rhombohedral Rh3Ga2Al2 (R-3m, No. 166), Zn_Al, 1 out of 8 | r2SCAN+SOC | density of states within about 0.4 eV of the Fermi energy 0.406 states/eV per atom
tetragonal IrIn3 (P42/mnm, No. 136), Al_In (8-fold site), 1 out of 24 | DFT-HSE06 | density of states within about 0.4 eV of the Fermi energy 0.199 states/eV per atom
hexagonal Hf3Ti7Ga3Sb3 (P-62m, No. 189), Ge_Sb, 1 out of 6 | DFT-HSE06 | density of states within about 0.4 eV of the Fermi energy 0.441 states/eV per atom
VMnAl2 (P4/mmm), neutral Mn-on-V antisite, 32-atom cell | DFT-PBEsol | density of states within about 0.4 eV of the Fermi energy 0.726 states/eV per atom | spin polarization P close to the Fermi level -4.74 % | net spin magnetization integrated over the cell 21.5 μB | maximum atom-resolved spin moment 2.498 μB
Pt5PdSe12 (C2/m) | HSE06+D3(BJ) | density of states within about 0.4 eV of the Fermi energy 0.105 states/eV per atom
tetragonal HfZrAg (I4mm, No. 107), Ti_Zr, 1 out of 9 | DFT-r2SCAN | density of states within about 0.4 eV of the Fermi energy 0.529 states/eV per atom
trigonal Ca3PdAl3Ge2 (P31m, No. 157), As_Ge, 1 out of 6 | DFT-HSE06 | density of states within about 0.4 eV of the Fermi energy 0.248 states/eV per atom
orthorhombic Hf2TaAg (Ama2, No. 40) | DFT-r2SCAN | density of states within about 0.4 eV of the Fermi energy 0.725 states/eV per atom